Simulation summary

Compound & Space group & Method & Result \\
\hline
La2ScNiPt2C4 & Pm & r²SCAN & ΔHf -0.56 eV/atom \\
MgSiO2(CO3) & P1 & r²SCAN+rVV10 & density ρ 2.45 g/cm3; ΔE vs. competing phases 140 meV per atom; cohesive energy 5.99 eV/atom \\